{"formula": "Heusler Co2MnSi", "sg": "Fm-3m", "case": "Zr(Co), 1 in 16", "xc": "LDA", "density of states within about 0.4 eV of the Fermi energy [states/eV per atom]": 0.632, "spin polarization near the Fermi level [%]": 0.26, "net spin magnetization integrated over the cell [μB]": 37.77, "max. atomic spin moment ms [μB]": 2.882}
{"formula": "Ga2AuSe4", "sg": "P-42m", "case": "Fe(Ga), 1 in 8", "xc": "r2SCAN+rVV10", "density of states within about 0.4 eV of the Fermi energy [states/eV per atom]": 0.360}
{"formula": "LaB2C", "sg": "R-3m", "case": "Y substituting for La (3-fold site), 1 in 6", "xc": "HISS", "density of states within about 0.4 eV of the Fermi energy [states/eV per atom]": 0.198}
{"formula": "PdSrP", "sg": "Amm2", "xc": "HISS", "density of states within about 0.4 eV of the Fermi energy [states/eV per atom]": 0.366}
{"formula": "Ir3Ti", "sg": "P6_3/mmc", "case": "Mo(Ti), 1 in 6", "xc": "TM", "density of states within about 0.4 eV of the Fermi energy [states/eV per atom]": 0.724}
{"formula": "WTa3O6", "sg": "R3", "case": "Nb(Ta) (site 3 of 3), 1 in 12", "xc": "HSE06", "remark": "doubtful: the cells may differ in a second way, such as a distortion that only some of them made, so their differences needn't come from the stated change", "density of states within about 0.4 eV of the Fermi energy [states/eV per atom]": 0.101}
{"formula": "L21 AlCu2Hf", "xc": "HSE12s", "density of states within about 0.4 eV of the Fermi energy [states/eV per atom]": 0.254}
{"formula": "ZrTe2 (zirconium ditelluride)", "sg": "P6_3mc", "case": "As(Te) (site 2 of 2), 1 in 16", "xc": "TASK", "remark": "doubtful: the average over energy may be far from the value at the Fermi level itself, and can even change the other way", "density of states within about 0.4 eV of the Fermi energy [states/eV per atom]": 0.186}
{"formula": "TiMn2AgLiSe6", "sg": "P312", "xc": "r2SCAN+rVV10", "density of states within about 0.4 eV of the Fermi energy [states/eV per atom]": 0.341, "spin polarization near the Fermi level [%]": 89.46, "max. atomic spin moment ms [μB]": 4.161}
{"formula": "SnZr2", "sg": "P4/nmm", "case": "Bi(Sn), 1 in 8", "xc": "HSE12", "density of states within about 0.4 eV of the Fermi energy [states/eV per atom]": 0.566}
{"formula": "In2MgSr8", "sg": "Immm", "xc": "TM", "density of states within about 0.4 eV of the Fermi energy [states/eV per atom]": 0.920}
{"formula": "AlB2-type manganese diboride", "sg": "P6/mmm", "xc": "PBEsol+SOC", "density of states within about 0.4 eV of the Fermi energy [states/eV per atom]": 0.265, "max. atomic spin moment ms [μB]": 2.389, "maximum absolute local orbital moment [μB]": 0.007, "experimental value": "ordered moment 2.6 μB (for Mn, 77 K)"}
{"formula": "Ga4Pt3MnY2", "sg": "P-4m2", "case": "neutral V(Ga) (site 1 of 3), 30-atom cell", "xc": "r2SCAN", "density of states within about 0.4 eV of the Fermi energy [states/eV per atom]": 0.510, "spin polarization near the Fermi level [%]": -3.66, "net spin magnetization integrated over the cell [μB]": 9.298, "max. atomic spin moment ms [μB]": 3.606}
{"formula": "Al2GaY", "sg": "P4/mmm", "case": "Pb(Al), 1 in 16", "xc": "HSE06", "density of states within about 0.4 eV of the Fermi energy [states/eV per atom]": 0.309}
{"formula": "Cu6Ag", "sg": "R-3", "xc": "v2-sregTM", "density of states within about 0.4 eV of the Fermi energy [states/eV per atom]": 0.298}
{"formula": "In4N3As", "sg": "Cm", "case": "Al(In) (next to 4 N), 1 in 16", "xc": "HSE06", "density of states within about 0.4 eV of the Fermi energy [states/eV per atom]": 0.061}